## Mn monomer on bare GaN(10-10)
transition-state theory on rev-vdW-DF2 results
remark: the same calculation in r2SCAN+rVV10 missed its lab check on barriers; the search for paths was incomplete; a saddle lies slightly off the traced path; the prefactor is assumed, and may be tenfold off
rate per path of hopping in the second easiest direction (25 °C): 2.1e-11 s⁻¹
rate per path of hopping in the second easiest direction (100 °C): 1.4e-06 s⁻¹
rate per path of hopping in the second easiest direction (250 °C): 0.45 s⁻¹
rate per path of hopping in the second easiest direction (400 °C): 560 s⁻¹

## an isolated pair of neutral C and Ta atoms, lowest electronic state found, relative to the separate atoms
scalar-relativistic r²SCAN results
remark: not checked against measurements; lacks spin-orbit coupling, which matters here
interaction energy (0.8 Å apart): 120.3 eV
interaction energy (0.9 Å apart): 69.02 eV
interaction energy (1 Å apart): 38.88 eV
interaction energy (1.1 Å apart): 20.74 eV
interaction energy (1.2 Å apart): 9.599 eV
interaction energy (1.3 Å apart): 2.761 eV

## AlN(0001) surface terminated by NH2 on three quarters of the top Al and by NH3 on the remaining quarter, reaction RuCpEt(CO)2 → Ru(C5H5)Et(CO)* + CO (RuCpEt(CO)2 = dicarbonyl(cyclopentadienyl)(ethyl)ruthenium), lateral cell area 1.00 nm², under 10 Pa of gas
transition-state theory on HSE06-D3(BJ)//r²SCAN+rVV10 results
remark: r2SCAN+rVV10 missed its lab check on sticking probabilities; a lower path may exist; the polar slab has an unscreened field
Arrhenius activation energy of the reaction from the adsorbed state (250 °C): 2.14 eV
log10 of the rate constant of the reaction from the adsorbed state in s⁻¹ (250 °C): -6.8
log10 of the reverse rate constant in s⁻¹ (250 °C): 6.8
log10 of the reaction probability per collision (250 °C): -19.3

## 3C-SiC, Si vacancy complexed with a N-for-C substitution (V_Si–N_C), 3C polytype, charge 0, spin 3/2, about C3v symmetry, nucleus: Si with 4 C at 1.88 to 1.89 Å, 4.6 Å from the atom with the most spin, mean of 3 alike
HSE06 results
remark: a state with opposed spins is lower; not HSE06's ground state
net spin on the atom (in its Voronoi cell): 0.007 electrons
net s spin on the atom (in its PAW sphere): 0.001 electrons
net p spin on the atom (in its PAW sphere): 0.003 electrons
net d spin on the atom (in its PAW sphere): 0.001 electrons

## Cl substituting for Si at the Σ5 (310)[001] symmetric tilt grain boundary in fluorite CoSi2, number of solute atoms per unit GB area = 1.12 nm⁻²
r2SCAN results
remark: not checked against measurements; a lower structure may exist
segregation energy from the same sort of site in bulk CoSi2 (negative if bound) (most stable site): -2.27 eV

## pristine TiN(100), inhibitor layer of N,N-dimethylaniline (bound by PhNMe2 → C8H10N* + ½ H2), lateral cell area: 1.78 nm²
optB88-vdW//r²SCAN+rVV10 results
remark: r2SCAN+rVV10 missed its lab check on layers' densities and losses; its electronic state is in doubt
reaction energy per added molecule (from 0 to 0.6 per nm²): -0.55 eV
reaction energy per added molecule (from 0.6 to 1.1 per nm²): -0.82 eV
reaction energy per added molecule (from 1.1 to 1.7 per nm²): -0.91 eV
reaction energy per added molecule (from 1.7 to 2.2 per nm²): -1.12 eV
reaction energy per added molecule (from 2.2 to 2.8 per nm²): 1.19 eV

## Pb1 Se1 (space group Fm-3m, no. 225), coherent twin boundary through the cations on (111), periodic images 28 Å apart
r2SCAN results
remark: not checked against measurements; a shift away from the gap comes only from the repetition
theoretical band gap narrowing: -0.021 eV
valence band edge relative to the perfect crystal's: -0.045 eV
conduction band edge relative to the perfect crystal's: -0.024 eV

## bare silicon (001) wafer surface, 2×1 reconstructed, reaction SiHCl3(g) → SiCl3* + H* (dissociative adsorption) at the two atoms of one dimer (bare Si and bare Si), 2.36 nm² slab cell
transition-state theory on HSE06-D3(BJ)//r²SCAN+rVV10 results
remark: r2SCAN+rVV10 missed its lab check on barriers
log10 of the rate of crossing the barrier in s⁻¹ (from the gas at 1 Torr, per free site, 400 °C): 2.6
log10 of the rate of crossing the barrier in s⁻¹ (from the gas at 1 Torr, per free site, 600 °C): 2.3
log10 of the rate of crossing the barrier in s⁻¹ (from the gas at 1 Torr, per free site, 800 °C): 2.2
log10 of the rate of crossing the barrier in s⁻¹ (from the gas at 1 Torr, per free site, 1000 °C): 2.2
log10 of the rate constant of crossing the barrier in s⁻¹ (from the adsorbed state, 400 °C): 9.9
log10 of the rate constant of crossing the barrier in s⁻¹ (from the adsorbed state, 600 °C): 10.4

## Fe5 cluster on Ru(0001), most stable 3D or vertical isomer
r²SCAN+rVV10 results
remark: the program warned about an electronic state
shortest Fe-Fe distance within the cluster: 2.37 Å
shortest distance to a surface Ru atom: 2.42 Å
net Bader charge on the cluster: 1.18 e
net Hirshfeld spin moment on the cluster: 16.2 μB
adhesion energy against the free cluster frozen in this shape (positive if bound): 11.96 eV

## clean TiN(100) vs. amorphous Si3N4 (4.3 NH2/nm², 4.3 NH/nm²), initial uptake of RuO4 after the inhibitor 1,2,4-triazole (100 Pa; a full layer wherever it stays), precursor gas at 10 Pa
transition-state theory on r²SCAN+rVV10 (no better than guessing on published processes) results
remark: this method missed its lab check on sticking probabilities; first steps on ideal surfaces, not a film's selectivity; one patch of a glass that a learned potential made; the limits are for a further step that takes 1 s or no time; the slab has a lower form; this approach missed its lab check on selectivity; uptake on TiN(100) is rough
lower limit of log10 of the uptake rate on TiN(100) over that on Si3N4 (150 °C): -3.5
lower limit of log10 of the uptake rate on TiN(100) over that on Si3N4 (250 °C): -2.7
lower limit of log10 of the uptake rate on TiN(100) over that on Si3N4 (350 °C): -2.1
upper limit of log10 of the uptake rate on TiN(100) over that on Si3N4 (150 °C): -0.5
upper limit of log10 of the uptake rate on TiN(100) over that on Si3N4 (250 °C): -0.3
upper limit of log10 of the uptake rate on TiN(100) over that on Si3N4 (350 °C): -0.2

## cristobalite-like GeSe2 (space group I-42d, no. 122), P interstitial defect (P_i)
HSE06 results
remark: a lower state may be missing; the host's gap may be too narrow; this method missed its lab check
transition level above valence band (+1/0): 0.86 eV
transition level below conduction band (+1/0): 1.61 eV
transition level above valence band (0/-1): 1.13 eV
transition level below conduction band (0/-1): 1.35 eV

## an adlayer of C2H5 on Mo(110), 1.12 nm² cell
RPBE//rev-vdW-DF2 results
remark: a forced packing, past saturation
mean formation energy per adsorbate (9.8 per nm², against CH4(g) and H2(g)): 2.81 eV

## gas-phase reaction VCl3(NH2) → VCl3 + NH2
a collision-limit estimate on ωB97M(2)//PBE0-D3(BJ) results
remark: not checked against measurements
log10 of an upper bound on the high-pressure rate constant in s⁻¹ (200 °C): -15.8
log10 of an upper bound on the high-pressure rate constant in s⁻¹ (300 °C): -10.0
log10 of an upper bound on the high-pressure rate constant in s⁻¹ (400 °C): -5.9

## fluorine-passivated wurtzite ZnO(10-10) with 11.9 fluorine atoms per nm², reaction Zn(hfac)* + F* → Zn vacancy + ZnF(hfac)(g) at a top Zn atom (originally bonded to 4 F and 1 O), lateral cell area of 1.34 nm²
ωB97M-V//r²SCAN+rVV10 results
remark: not checked against measurements; the surface is metastable, as it has a lower form
desorption energy of the etch product: 2.51 eV

## gas-phase reaction Ni(CO)3(py) → Ni(CO)3 + pyridine, py: pyridine
a collision-limit estimate on ωB97M(2)//PBE0-D3(BJ) results
remark: not checked against measurements
log10 of an upper bound on the high-pressure rate constant in s⁻¹ (200 °C): 4.2
log10 of an upper bound on the high-pressure rate constant in s⁻¹ (300 °C): 6.6
log10 of an upper bound on the high-pressure rate constant in s⁻¹ (400 °C): 8.2

## H on P's site in free-standing monolayer phosphorene
r²SCAN+rVV10 results
most stable charge with Fermi level in mid gap: 0.00 e